Calculated properties

Compound	Space group	Functional	Result
triclinic Ba5Sr4Ca3	#2	r2SCAN meta-GGA	relative change in magnetic moment per unit volumetric strain, (dM/M)/(dV/V) 0.26; bulk modulus −V(∂P/∂V) 10.8 GPa
triclinic NiTa2F12	#2	r²SCAN+U+rVV10	K/G 1.35; speed of sound (longitudinal) 3.06 km s⁻¹; transverse sound velocity 1.87 km s⁻¹; mean acoustic wave velocity 2.07 km s⁻¹; characteristic Debye temperature Θ 262 K; theoretical minimum κL 0.69 W/(m·K)
rhombohedral Ca3Lu4O9	#146	r²SCAN shifted to the HSE06 gap	static refractive index n(0) 1.88; ε_inf 3.55; 589 nm refractive index 1.91; long-wavelength Δn 0.004; 589 nm birefringence 0.005; Abbe number 44
rhombohedral IrPt4	#166	r2SCAN meta-GGA	Ir 5d orbital occupancy per atom 7.8; normalized first moment of the occupied Ir 5d projected density of states about EF -3.62 eV; Pt 5d orbital occupancy per atom 8.9; normalized first moment of the occupied Pt 5d projected density of states about EF -3.58 eV
Cs4InCl5	I4	r²SCAN+rVV10	Cs 5p orbital occupancy per atom 6.0; occupied Cs 5p band centre relative to the VBM -7.47 eV; In 5s orbital occupancy per atom 1.8; occupied In 5s band centre relative to the VBM -2.13 eV; In 5p orbital occupancy per atom 0.9; Cl 3p orbital occupancy per atom 5.7
monoclinic Ag2ZrS3	#9	r2SCAN meta-GGA	nearest-neighbour Zr–S distance 2.50 angstrom; nearest-neighbour Ag–S distance 2.57 angstrom
orthorhombic La6SnS4	#63	r²SCAN+rVV10	nearest-neighbour La–S distance 2.86 angstrom; nearest-neighbour La–Sn distance 3.21 angstrom
rhombohedral HfAu4Zn2	#166	r2SCAN meta-GGA	imaginary part of the dielectric constant due to interband transitions at 3 eV 7.0; imaginary part of the dielectric constant due to interband transitions at 5 eV 7.1
monoclinic TlMnH2Cl8	#12	r²SCAN+U+rVV10	Tl 6s orbital occupancy per atom 1.1; occupied Tl 6s band centre relative to the VBM -6.30 eV; Tl 6p orbital occupancy per atom 1.3; Mn 3d orbital occupancy per atom 5.1; occupied Mn 3d band centre relative to the VBM -3.52 eV; H 1s orbital occupancy per atom 0.5
rhombohedral CoAl3O6	#146	r²SCAN+U	stiffness matrix element C11 488 GPa; stiffness matrix element C12 159 GPa; stiffness matrix element C13 142 GPa; stiffness matrix element C33 473 GPa; stiffness matrix element C44 164 GPa; stiffness matrix element C14 8.2 GPa
Sr8RhSi2O14	C2	r2SCAN meta-GGA	dE_g/dP -3.8 meV/GPa; calculated hydrostatic deformation potential of the gap (dE_g/dlnV) 0.36 eV; calculated dE_g^dir/d ln V 0.36 eV; bulk modulus −V(∂P/∂V) 95.3 GPa
Th2Cd3Pb3	Pmmm	r2SCAN meta-GGA	energy width ΔE of the hyperbolic window 0.00 eV; ⟨ε2^inter⟩ (800–2500 nm) 43
K5CuO2S	P4/mmm	r²SCAN+rVV10	Vzz at the Cu nucleus -9.94 ×10²¹ V/m²; asymmetry parameter η of the Cu EFG tensor 0.00; magnitude of CQ(Cu) 52.9 MHz; highest-frequency Cu NQR line 26.5 MHz; Vzz at the O nucleus 5.66 ×10²¹ V/m²; asymmetry parameter η of the O EFG tensor 0.00
Ba4In6Bi7	Im-3m	r²SCAN+rVV10	shear modulus 16.3 GPa; E-modulus 42.6 GPa; Poisson ratio (ν) 0.31; ρ 7.91 g/cc; bulk modulus −V(∂P/∂V) 36.9 GPa; elastic anisotropy (universal index) 0.07
hexagonal CaZnGe	#194	r2SCAN meta-GGA	ωp 1.20 eV; rms band velocity at the Fermi level 3.38 ×10⁵ m/s; ρλ 146 ×10⁻¹⁶ Ω m²; min. plasma freq. 0.95 eV; plasma frequency along the direction where it is highest 1.31 eV; ρλ along the most favorable axis 146 ×10⁻¹⁶ Ω m²
tetragonal Zr2MnPd	#123	r2SCAN meta-GGA	resistivity–mean free path product along the worst axis 17.1 ×10⁻¹⁶ Ω m²; spin polarization of the current 34 %